Computed values

We ran TASK on MoCo2B4 in Immm (remark: not checked against measurements) and found that its total Fermi surface area, summed over both spins is 20.9 Å⁻², its vF (Fermi-surface average) is 4.87 ×10⁵ m/s and its electronic density of states at the Fermi energy, N(EF) is 0.242 states/(eV atom).